First-principles data

Formula	Space group	Method	Formation enthalpy [eV/atom]
rhombohedral Br2NNaRb4	R-3m	GGA-PBEsol	-0.57